We ran PBEsol on thallium tantalum selenide (Tl₃TaSe₄) (space group No. 217) (constrained to the Tl₃VSe₄ lattice) and found that its hole effective mass (harmonic mean over directions) is 0.654 m_0.
We ran PBEsol on Al₆MoO₁₂ (space group No. 148) (shear strain of +2.25% between the [112̄0] and [11̄00] directions) (remark: doubtful) and found that its hole effective mass (harmonic mean over directions) is 0.988 m_0.
When HfZrGe₂O₈ (space group No. 119) is calculated with LDA, the hole effective mass (harmonic mean over directions) is 2.250 m_0.
We ran revTPSS on Mg₅Zn₃S₄Se₄ (space group No. 8) and found that its hole effective mass (harmonic mean over directions) is 0.549 m_0.
We ran r2SCAN on In₆P₅As (space group No. 21) ((001)-plane biaxial strain: +1.2%) and found that its hole effective mass (harmonic mean over directions) is 0.134 m_0, its E(ε) − E(0) is 2.043 meV per atom and its average in-plane normal stress (+ tensile, − compressive) is 1.049 GPa.
When tin monoxide (SnO) (space group No. 31) (+2% strain along the [001] axis, no transverse cell relaxation) is calculated with rSCAN, the hole effective mass (harmonic mean over directions) is 0.836 m_0.
We ran rev-vdW-DF2 on NbOCl3 (space group P42/mnm) (at 3 GPa) and found that its hole effective mass (harmonic mean over directions) is 1.266 m_0.
When Cs₂LiVS₄ (space group No. 70) is calculated with PBEsol, the hole effective mass (harmonic mean over directions) is 2.054 m_0.
When Zn₃InAlO₆ (space group No. 160) is calculated with SCAN, the hole effective mass (harmonic mean over directions) is 0.932 m_0.
We ran PBEsol on Be₃HgS₂Se₂ (space group No. 160) and found that its hole effective mass (harmonic mean over directions) is 0.348 m_0.
When SnSi₂C₃ (space group No. 119) is calculated with LDA, the hole effective mass (harmonic mean over directions) is 0.471 m_0.
In experiments on unstrained Te (P3121), the hole mass is 0.19 m_e (density-of-states). When trigonal Te (space group P3121) (+2% biaxial strain in the (0001) plane) is calculated with PBE, the hole effective mass (harmonic mean over directions) is 0.167 m_0, the E(ε) − E(0) is 1.709 meV per atom and the average in-plane normal stress (+ tensile, − compressive) is 0.393 GPa.
When boron suboxide (B₆O) (space group No. 166) is calculated with SCAN (remark: doubtful), the hole effective mass (harmonic mean over directions) is 0.514 m_0.
When tetragonal rutile-type tin dioxide is calculated with optB88-vdW, the hole effective mass (harmonic mean over directions) is 1.574 m_0.
We ran r2SCAN on SnGeSiS₆ (space group No. 9) ((001)-plane biaxial strain: -1%) (remark: doubtful) and found that its hole effective mass (harmonic mean over directions) is 1.282 m_0.
We ran r2SCAN on ordered Sc₀.₇₅Al₀.₂₅N (space group No. 12) and found that its hole effective mass (harmonic mean over directions) is 0.398 m_0.
We ran LDA on SnGeSi₂O₈ (space group No. 1) ((001)-plane biaxial strain: +0.5%) and found that its hole effective mass (harmonic mean over directions) is 2.524 m_0, its E(ε) − E(0) is 0.101 meV per atom and its average in-plane normal stress (+ tensile, − compressive) is 0.237 GPa.
When Cd₆Te₅Se (space group No. 157) ((0001)-plane biaxial strain: +0.8%) is calculated with PBE+D3, the hole effective mass (harmonic mean over directions) is 0.144 m_0.
When CuBiF₄ (space group No. 166) (at a pressure of 10 GPa) is calculated with PBE (remark: doubtful), the hole effective mass (harmonic mean over directions) is 5.529 m_0.
When NaLiTaNbO6 (space group C2) is calculated with PBE (remark: doubtful), the hole effective mass (harmonic mean over directions) is 2.190 m_0.
When In3GaO6 (space group R3) is calculated with PBE (remark: doubtful), the hole effective mass (harmonic mean over directions) is 1.682 m_0.
We ran PBE on ordered Sn₀.₅Si₀.₅O₂ (space group No. 5) (remark: doubtful) and found that its hole effective mass (harmonic mean over directions) is 6.556 m_0.
We ran PBE on Mg2Zn2S2SeTe (space group P1) and found that its hole effective mass (harmonic mean over directions) is 0.438 m_0.
When GaYO3 (space group R-3c) (on the lattice of GaInO3) is calculated with r2SCAN, the hole effective mass (harmonic mean over directions) is 1.633 m_0.
When SbTaF8 (space group C2/m) is calculated with PBE (remark: doubtful), the hole effective mass (harmonic mean over directions) is 0.738 m_0.
When lithium scandium tetrafluoride (LiScF₄) (space group No. 166) is calculated with r2SCAN (remark: doubtful), the hole effective mass (harmonic mean over directions) is 2.592 m_0.
We ran LAK on Al₃PAs₂ (space group No. 44) and found that its hole effective mass (harmonic mean over directions) is 0.325 m_0.
When Ge₂N₂O (space group No. 36) ((001)-plane biaxial strain: +1%) is calculated with MS2 (remark: doubtful), the hole effective mass (harmonic mean over directions) is 1.481 m_0.
When YSc2InN4 (space group R-3m) (-3.6% uniaxial strain along [0001]) is calculated with r2SCAN, the hole effective mass (harmonic mean over directions) is 0.626 m_0.
When TaVO₅ (space group No. 11) (+3% biaxial strain in (010), no Poisson relaxation) is calculated with PBEsol, the hole effective mass (harmonic mean over directions) is 2.591 m_0, the E(ε) − E(0) is 21.92 meV per atom and the average in-plane normal stress (+ tensile, − compressive) is 8.591 GPa.
When Pb₂TiSnO₆ (space group No. 123) (constrained to the Ca₂TiSnO₆ lattice) is calculated with mBJ (remark: doubtful), the hole effective mass (harmonic mean over directions) is 0.556 m_0.
When ordered Mg₀.₅Zn₀.₅O (space group No. 156) ((101̄0)-plane biaxial strain: -2%) is calculated with PBE (remark: doubtful), the hole effective mass (harmonic mean over directions) is 0.765 m_0.